* SrMg₂Pd [Cmcm], substitutional Ba on the Sr site, sublattice concentration 1/8: GGA-PBEsol ΔE_sub 0.11 eV
* TaPt [P4/nmm], substitutional Ni on the Pt site, sublattice concentration 1/16: r²SCAN ΔE_sub 0.92 eV
* La2Cu2O5 [Pbam], In substituting for Cu, 1 in 8: HSE (remark: doubtful: it includes the strain energy of another functional's geometry) ΔE_sub -1.14 eV
* Sc₂MnPd₉ [P4/mmm], substitutional Lu on the Sc site, sublattice concentration 1/4: r2SCAN+rVV10 ΔE_sub -0.13 eV
* Sc₅Ir₆Sn [C2/m], substitutional Nb on the Sc site (site 2 of 3), sublattice concentration 1/10: rev-vdW-DF2 (remark: doubtful: it includes the strain energy of another functional's geometry) ΔE_sub 1.50 eV
* rutile-type NiF₂, substitutional O on the F site, sublattice concentration 1/16: GGA-PBEsol (remark: doubtful: the run may have ended in a false, metastable or unconverged electronic or spin state) ΔE_sub 1.60 eV
* TaMoFe₄ [F-43m], substitutional Mn on the Mo site, sublattice concentration 1/4: r²SCAN ΔE_sub -0.73 eV
* MgLa2CoO6 [R-3], Rh substituting for Co, 1 in 4: r2SCAN+rVV10 ΔE_sub 1.10 eV